First-principles data

One impact of a neutral 50 eV Ar atom on F/SiO2(101) (α-cristobalite, F coverage 4.9 nm⁻²) (incident along the normal, aimed at a point 0.1 Å from the highest Si atom, on a line that passes 0.72 Å from F 1.3 Å above the top and 0.10 Å from Si 0.1 Å below the top, slab at 0 K, depths below the host's highest atom, negative above it) was studied in r²SCAN molecular dynamics (remark: one trajectory, not a mean), where its r(projectile–nearest atom) at t = 26.2 fs equals 1.76 angstrom, its r(projectile–nearest atom) at t = 37.8 fs equals 1.89 angstrom, its r(projectile–nearest atom) at t = 65.9 fs equals 3.02 angstrom, its r(projectile–nearest atom) at t = 94.2 fs equals 2.41 angstrom, its r(projectile–nearest atom) at t = 140.2 fs equals 3.32 angstrom and its r(projectile–nearest atom) at t = 168.9 fs equals 3.73 angstrom.
Within r²SCAN molecular dynamics, one impact of a neutral 15 eV Ar atom on clean TiN(100) surface (incident along the normal, aimed at a point 0.1 Å from the highest Ti atom, on a line that passes 0.10 Å from Ti 0.2 Å below the top and 0.10 Å from N 2.2 Å below the top, slab at 0 K, depths below the host's highest atom, negative above it) (remark: one trajectory, not a mean) is found to have a r(projectile–nearest atom) at t = 1.3 fs of 4.27 angstrom, a r(projectile–nearest atom) at t = 8.9 fs of 3.62 angstrom, a r(projectile–nearest atom) at t = 16.6 fs of 2.97 angstrom, a r(projectile–nearest atom) at t = 24.2 fs of 2.32 angstrom, a r(projectile–nearest atom) at t = 32.7 fs of 1.73 angstrom and a r(projectile–nearest atom) at t = 36.7 fs of 1.66 angstrom.